Simulation summary

Q: What does r2SCAN give for TiTa₅C₆ (titanium tantalum carbide) in P3̄m1, #164?
A: The formation energy is -0.81 eV per atom.

Q: What does RPA@PBEsol give for Cu₃Co intermetallic in R3̄m, #166 (remark: doubtful: it includes the strain energy of another functional's geometry)?
A: The formation energy is 0.13 eV per atom.

Q: What does HSE06 give for Pt₃MoSe₂Te₆ in P3m1, #156 (remark: doubtful: it includes the strain energy of another functional's geometry)?
A: The formation energy is -0.13 eV per atom.

Q: What does r2SCAN give for SrNiMn₂ intermetallic in R3m, #160 (remark: not the ground state)?
A: The formation energy is 0.07 eV per atom.

Q: What does PET-OMAD-S (machine-learned potential) give for Hf₂PdCu₃ intermetallic in P4mm, #99?
A: The formation energy is -0.33 eV per atom.

Q: What does LDA give for MgPb₃SnSe₅ (magnesium lead tin selenide) in R3m, #160?
A: The formation energy is -0.61 eV per atom.

Q: What does LAK give for Sn₅GeC₄ in Imm2, #44 (remark: doubtful: it includes the strain energy of another functional's geometry)?
A: The formation energy is 0.82 eV per atom.

Q: What does PBEsol give for MgZn₄Se₅ (magnesium zinc selenide) in R3̄m, #166?
A: The formation energy is -0.57 eV per atom.

Q: What does PET-OMat-S (machine-learned potential) give for KN₃ (potassium nitride) in R3̄m, #166?
A: The formation energy is -0.25 eV per atom.
As measured, KN3 (I4/mcm) has a formation enthalpy of -0.33 kcal/mol.

Task: estimate the PBEsol result for Ti₃O (titanium oxide) in R3̄c, #167.
Answer: formation energy -1.50 eV per atom

Task: estimate the PBEsol result for In₃Ga₃AlP₇ (indium gallium aluminum phosphide) in R3m, #160.
Answer: formation energy -0.32 eV per atom

Task: estimate the LDA result for Ca₂AgIn intermetallic in P4/mmm, #123.
Answer: formation energy -0.43 eV per atom

Q: What does PET-MAD-S 1.6 (machine-learned potential) give for In₃GaAl₃Sb₇ (indium gallium aluminum antimonide) in R3m, #160?
A: The formation energy is -0.23 eV per atom.

Q: What does PBEsol give for ScIn2GaN4 in C2/m?
A: The formation energy is -0.41 eV per atom.

Task: estimate the PBEsol result for GaAlAs2 in P21/m.
Answer: formation energy -0.18 eV per atom

Task: estimate the vdW-DF-C09 result for Mo₂RhIr intermetallic in Pmmm, #47 (remark: doubtful: it includes the strain energy of another functional's geometry).
Answer: formation energy -0.26 eV per atom

Task: estimate the MS0 result for Li₂PbGeSeS₃ in Cm, #8.
Answer: formation energy -0.86 eV per atom

Task: estimate the rev-vdW-DF2 result for TiW2Sb in P42/mmc.
Answer: formation energy 0.17 eV per atom

Q: What does r2SCAN+rVV10 give for CaMgK2I6 in Pm?
A: The formation energy is -1.80 eV per atom.

Task: estimate the PBEsol result for InAl₃P₃As in P3m1, #156.
Answer: formation energy -0.43 eV per atom

Task: estimate the r2SCAN result for CoNiHg₂ intermetallic in P4/mmm, #123 (remark: not the ground state).
Answer: formation energy 0.33 eV per atom

Task: estimate the r2SCAN result for PtRh3 in P4/mmm.
Answer: formation energy -0.02 eV per atom

Task: estimate the PBEsol result for LuTi₂Mn₃ intermetallic in P4/mmm, #123.
Answer: formation energy -0.06 eV per atom

Q: What does PBEsol give for MgZn₂SeTe₂ in P3m1, #156?
A: The formation energy is -0.58 eV per atom.

Task: estimate the r2SCAN result for V₂SiSb₃ in P4̄m2, #115.
Answer: formation energy -0.01 eV per atom

Task: estimate the LDA result for ZrGa₂ intermetallic in P6/mmm, #191.
Answer: formation energy -0.58 eV per atom

Task: estimate the HSE06 result for AgCuCdSnSe₂S₂ in P1, #1.
Answer: formation energy -0.48 eV per atom

Task: estimate the LDA result for Mg4CoNiO6 in C2/m (remark: doubtful: it includes the strain energy of another functional's geometry).
Answer: formation energy -2.35 eV per atom

Q: What does PBEsol give for cubic Rb₂SnBr₆?
A: The formation energy is -1.38 eV per atom.

Q: What does PET-OMat-S (machine-learned potential) give for Rb2CsKAg4Se4 in C2/m?
A: The formation energy is -0.69 eV per atom.

Task: estimate the HSE06 result for Ti3Ta3Al2C4 in P3m1 (remark: doubtful: it includes the strain energy of another functional's geometry).
Answer: formation energy -0.85 eV per atom

Task: estimate the PBEsol result for Y2OsAgC in P4/mmm.
Answer: formation energy -0.38 eV per atom